CsCeCdSe3 (Cmcm) by LDA -> spin magnetic moment μS on the cerium atom 0.94 μ_B
CeB4 (P4/mbm) by revTPSS -> spin magnetic moment μS on the cerium atom 0.00 μ_B